MnPtGa in P63/mmc, neutral Ga vacancy, 36-atom cell, from the pure elements / PBEsol / defect formation energy: 1.90 eV
monoclinic Pb4SnS2Se3 in C2/m, neutral interstitial O atom (O_i), 30-atom supercell, referenced to the pure elements / PBE / defect formation energy: -0.41 eV